Simulation summary

With PET-MAD-S 1.6 (machine-learned potential), we obtain for a neutral La vacancy (next to 3 Au and 10 Zn) in La₂PtAuZn₄ in Amm2 (32-atom supercell, referenced to the pure elements) a ΔE_f of 2.54 eV.
Calculations on the (110) face of VWMoRu in F-43m (8.7-Å-thick slab) with DFT (PBEsol) yield a surface energy of 3.02 J/m^2.